First-principles data

revPBE+D3 run on In6P2As2BiSb [C2] (remark: doubtful: it includes the strain energy of another functional's geometry) finished: energy of mixing from In3PAsSb and In3PAsBi in the Imm2 structure = 0.736 meV/atom